Calculated properties

[PW91] LaMnCoGe (space group R3m) (remark: doubtful: it includes the strain energy of another functional's geometry): energy of mixing ΔE_mix (reference states: LaCo2Ge and LaMn2Ge, both in space group R-3m) = -1.674 meV/atom